Simulation summary

Q: What does r2SCAN (on a learned potential's structures, which DFT didn't relax again where its forces were small, with any size correction from that potential's own relaxations) give for K2LaO10Sb3 in P23, cubic (ion: K, by: vacancy, directions: 1)?
A: The K vacancy migration barrier along the lowest-energy path is 6.38 eV.